With r2SCAN+rVV10, we obtain for a single Ir adatom at a close-packed step on vicinal Au(100) (remark: the adatom is metastable, as it's lower once it enters or rearranges the surface; functionals disagree on its spin) a distance to the nearest Au atom (at the step's foot) of 2.61 Å, a Bader charge (at the step's foot) of 0.02 e and a magnitude of its Hirshfeld spin moment (at the step's foot) of 1.02 μB.